r²SCAN gives Cd₂Mg₂STe₂Se (Amm2, No. 38) a calculated Eg^dir of 1.612 eV.

LDA+U gives Li₂B₂STe₂Se (C2, No. 5) a calculated Eg^dir of 1.473 eV.

WC gives Rb2TlInBr4 (P2/m) a calculated Eg^dir of 2.710 eV.

M08-HX gives In₃Al₂AsSb₄ (R3m, No. 160) (P = 4.5 GPa) a calculated Eg^dir of 2.997 eV.

HSE06 gives HgZn₂Te₃ (P3m1, No. 156) a calculated Eg^dir of 1.070 eV.

When LiI (Fm-3m) is measured, the band gap is 5.9 eV. HSEsol+SOC predicts that LiI (P6₃/mmc, No. 194) has a calculated Eg^dir of 4.564 eV.

DD-RSH-CAM gives MgAgF₃ (R3̄, No. 148) a calculated Eg^dir of 7.585 eV.

GW (G0W0@PBE) predicts that LiBeP (P4/nmm, No. 129) (+1.5% strain along the [001] axis, no transverse cell relaxation) has a calculated Eg^dir of 2.415 eV.